First-principles data

monoclinic zirconium dioxide (space group P2_1/c), Al_Zr–Y_Zr center, charge -1, spin 1/2, about C1 symmetry, nucleus: Zr with 7 O at 2.05 to 2.28 Å, 6.76 Å from the atom with the most spin
functional: HSE06
remark: this charge is never the stable one; the isotropic part is numerically unsure by about 3 MHz; the isotropic part lacks core polarization
principal ⁹¹Zr hyperfine value (smallest in size): -0.92 MHz
principal ⁹¹Zr hyperfine value (middle in size): -0.94 MHz
principal ⁹¹Zr hyperfine value (largest in size): -1.63 MHz